First-principles data

## oxygen vacancy (V_O) in amorphous indium gallium oxide with In:Ga = 1:2
DD-PBE0 results
remark: a learned potential made the glass; not checked against measurements
std. dev. over sites of the lowest single-hop barrier for the vacancy to move, charge +2: 0.49 eV